H:Si(100)-2×1 with both atoms of every dimer singly terminated, reaction Si-H* + Ta(NMe2)5 → Si-NMe2* + TaH(NMe2)4 (ligand's swap with surface hydrogen), 1.18 nm² surface cell | rev-vdW-DF2//r²SCAN+rVV10 (remark: not checked against measurements) | initial-state adsorption energy ΔE_ads (negative if energetically favourable) -0.80 eV | net energy change from isolated reactants to isolated products 0.06 eV | ΔE (separated reactants → adsorbed products, before desorption) 0.11 eV | gaseous product desorption energy -0.05 eV
LaF₃(0001) surface, ligand transfer F* + BBr3 → Br* + BFBr2, which hands Br to a top La atom (originally bonded to 9 F), surface unit cell of 1.33 nm² | ωB97M-V//r²SCAN+rVV10 (remark: not checked against measurements) | initial-state adsorption energy E_ads (negative values indicate binding) -1.56 eV | energy of reaction between the separated reactants and the separated products -1.00 eV | reaction energy before product desorption, relative to the separated reactants -2.32 eV | E_des of the gaseous product 1.31 eV
Ge(111), with one H on each top Ge atom, reaction Ge-H* + WF6 → Ge-WF5* + HF (ligand exchange on a hydrogen-ended surface), 1.25 nm² cell | rev-vdW-DF2//r²SCAN+rVV10 (remark: not checked against measurements) | binding energy before reaction (negative if bound) -0.24 eV | E(separated products) − E(separated reactants) 0.89 eV | reaction energy ΔE, separated reactants → adsorbed products (before desorption) 0.84 eV | product desorption energy 0.05 eV
α-cristobalite SiO2(101) with 4.9 single silanols per nm², reaction O-SiHCl(OH)* + H2O → O-SiH(OH)2* + HCl (co-reactant's ligand exchange; following O-H* + SiHCl3 → O-SiHCl2* + HCl and then O-SiHCl2* + H2O → O-SiHCl(OH)* + HCl; the grafted Si is bonded to one O of the surface), 1.63 nm² cell | HSE06-D3(BJ)//r²SCAN+rVV10 with a CCSD(T) cluster correction (remark: not checked against measurements) | initial-state adsorption energy ΔE_ads (negative if energetically favourable) -0.75 eV | net energy change from isolated reactants to isolated products -0.06 eV | ΔE (separated reactants → adsorbed products, before desorption) -0.44 eV | gaseous product desorption energy 0.39 eV
clean GaN(11-20) surface, reaction PH3(g) → PH2* + H* (dissociative adsorption; PH2 goes to the Ga atom and H to the N atom) at two bonded surface atoms (bare Ga and bare N), 1.14 nm² surface cell | HSE06-D3(BJ)//r²SCAN+rVV10 (remark: not checked against measurements) | initial-state adsorption energy ΔE_ads (negative if energetically favourable) -1.07 eV | ΔE from reactants at infinite separation to product -1.77 eV
adsorbate-free InAs(001)-β2(2×4), reaction Si2H6(g) → SiH3* + SiH3* (dissociative adsorption; SiH3 goes to the In atom and SiH3 to the As atom) at a threefold atom at the trench's edge and the dimer atom that it bears (bare In and bare As), surface cell area 2.96 nm² | HSE06-D3(BJ)//r²SCAN+rVV10 (remark: not checked against measurements) | binding energy before reaction (negative if bound) -0.80 eV | E(product, best site found) − E(separated reactants) -1.22 eV
β-Si3N4(0001) with 6.0 NH2 and 6.0 NH per nm², reaction N-H* + B(NMe2)3 → N-B(NMe2)2* + HNMe2 (first ligand exchange), 1.50 nm² cell | RPBE//r²SCAN+rVV10 (remark: not checked against measurements) | initial-state adsorption energy ΔE_ads (negative if energetically favourable) 0.47 eV | net energy change from isolated reactants to isolated products 0.68 eV | ΔE (separated reactants → adsorbed products, before desorption) 0.89 eV | gaseous product desorption energy -0.22 eV
hydroxylated rutile SnO2(110), with 4.7 terminal OH and 4.7 bridging OH per nm², reaction O-InCl2* + H2O → O-InCl(OH)* + HCl (co-reactant's ligand exchange; following O-H* + InCl3 → O-InCl2* + HCl; the grafted In is bonded to one O and one OH of the surface), 1.29 nm² cell | ωB97M-V//r²SCAN+rVV10 (remark: not checked against measurements; sensitive to the slab's thickness) | binding energy before reaction (negative if bound) -0.90 eV | best-site reaction energy including product desorption, from separated reactants to separated products (best of the sites found) 0.60 eV | reaction energy ΔE, separated reactants → adsorbed products (before desorption) 0.25 eV
(100)-oriented Si₀.₅Ge₀.₅ with every surface dimer passivated as Si–OH and Ge–H, on alternate sides of the dimer row, etch step (*Ge)2(*GeH)Si(OH) + H2O(g) → (*Ge)2Si(OH)2 + *GeH2 (H2O breaking the Si-Ge dimer bond), 1.22 nm² slab cell, reaction at the Si with starting bonds of 1.66 Å to O and 2.39, 2.39 and 2.46 Å to Ge, of which the 2.46 Å one is cleaved | HSE06-D3(BJ)//r²SCAN+rVV10 (remark: not checked against measurements; one random arrangement of the alloy) | binding energy of the reactant to the surface (negative if bound) -0.56 eV | energy of the product state with respect to the non-interacting reactants -0.83 eV | E(product) − E(separated reactants) at the best site found -0.91 eV
bare Cu(111), reaction SiHMe3 → SiMe3* + H* (dissociative adsorption), 0.88 nm² cell | rev-vdW-DF2//r²SCAN+rVV10 (remark: not checked against measurements) | binding energy before reaction (negative if bound) -0.51 eV | overall reaction energy, from the separated reactants to the product -0.69 eV
TiN(100) surface without adsorbates, reaction CoCp2 → Co(C5H5)* + C5H5* (dissociative adsorption), surface cell area 1.16 nm² | r²SCAN+rVV10 (remark: not checked against measurements; its electronic state is in doubt) | binding energy before reaction (negative if bound) -0.98 eV
otherwise clean AlN(11-20), reaction H2O(g) + Cl* → OH* + HCl(g) (exchange with a surface group; the molecule's H atom bonds to the surface group's Cl atom, and the rest of the molecule stays on the surface) at a surface Al atom, hydrogen attached to an adjacent nitrogen atom, in-plane cell area 1.07 nm² | rev-vdW-DF2//r²SCAN+rVV10 (remark: not checked against measurements) | initial-state adsorption energy ΔE_ads (negative if energetically favourable) -1.97 eV | net energy change from isolated reactants to isolated products 0.40 eV
clean ZnO(10-10) surface (wurtzite, B4), reaction SiH(NMe2)3 → SiH(NMe2)2* + NMe2* (dissociative adsorption), surface cell area 1.34 nm² | rev-vdW-DF2//r²SCAN+rVV10 (remark: not checked against measurements) | binding energy before reaction (negative if bound) -2.03 eV | overall reaction energy, from the separated reactants to the product -1.73 eV | E(product, best site found) − E(separated reactants) -2.33 eV
hydroxylated (0001) slab of hexagonal La₂O₃ bearing 10.0 OH per square nanometer of surface, reaction O-Zr(NMe2)3* + H2O → O-Zr(NMe2)2(OH)* + HNMe2 (co-reactant's ligand exchange; following O-H* + Zr(NMe2)4 → O-Zr(NMe2)3* + HNMe2; the grafted Zr is bonded to one O and two OH of the surface), surface cell area 1.20 nm² | rev-vdW-DF2//r²SCAN+rVV10 (remark: not checked against measurements) | binding energy before reaction (negative if bound) -0.81 eV | E(separated products) − E(separated reactants) -0.66 eV | reaction energy ΔE, separated reactants → adsorbed products (before desorption) -0.72 eV | product desorption energy 0.05 eV
hydroxylated α-Al2O3(0001), with 15.3 bridging OH per nm², reaction O-H* + Ge(NMe2)4 → O-Ge(NMe2)3* + HNMe2 (first ligand exchange), 1.37 nm² cell | RPBE//r²SCAN+rVV10 (remark: not checked against measurements) | initial-state adsorption energy ΔE_ads (negative if energetically favourable) 0.57 eV | net energy change from isolated reactants to isolated products 0.90 eV | final-state energy with the by-product desorbed, referenced to the isolated reactants (best site found) 0.80 eV | ΔE (separated reactants → adsorbed products, before desorption) 1.14 eV | gaseous product desorption energy -0.24 eV
hydroxylated monoclinic HfO₂(-111) surface with terminal and bridging OH densities of 2.3 and 2.3 nm⁻², respectively, reaction O-H* + SiMe3(NHSiMe3) → O-SiMe3* + SiMe3(NH2) (first ligand exchange), surface cell area 1.31 nm² | rev-vdW-DF2//r²SCAN+rVV10 (remark: not checked against measurements; a more strongly bound state lies off this path) | binding energy before reaction (negative if bound) -0.84 eV
clean TiO₂(110) (rutile), ligand transfer O* + BF3 → O-BF2* + F*, which hands F to a top Ti atom (originally bonded to 5 O), surface unit cell of 1.15 nm² | ωB97M-V//r²SCAN+rVV10 (remark: not checked against measurements; sensitive to the slab's thickness) | initial-state adsorption energy E_ads (negative values indicate binding) -1.05 eV | reaction energy ΔEr from the isolated reactants to the product -1.58 eV | best-site reaction energy, ΔEr, with the separated reactants as the zero of energy -1.63 eV
(110)-oriented InP with a clean surface, etch step CH3Cl(g) → CH3 (on 1 P) + Cl (on 1 In) (CH3Cl breaking its C-Cl bond), surface unit cell of 1.47 nm² | HSE06-D3(BJ)//r²SCAN+rVV10 (remark: not checked against measurements) | initial-state adsorption energy E_ads (negative values indicate binding) -0.63 eV | reaction energy ΔEr from the isolated reactants to the product -1.88 eV